vdW-DF3-opt2 predicts that Sb4Te2S in R-3m has a volume per atom of 30.0 Å^3/atom. r²SCAN+U gives tetragonal Ni2Mg4GeO8 in I4/mmm a volume per atom of 9.8 Å^3/atom. DFT (r2SCAN) gives Mn3MoN4 in R-3m a volume per atom of 9.6 Å^3/atom. r²SCAN+rVV10 predicts that CuMoTe2S6 in P-1 has a volume per atom of 23.3 Å^3/atom.